Simulation summary

Calculations on an O atom (bonded to 1 Ga and 3 Zn at 1.86 to 2.16 Å) in amorphous InGaZnO4 of low density (5.53 g/cm³) (defect-free, quenched sample 5) with LAK on r2SCAN geometries (remark: such values missed their lab check; a learned potential made the glass) yield a quadrupole coupling C_Q of ¹⁷O of 3.59 MHz.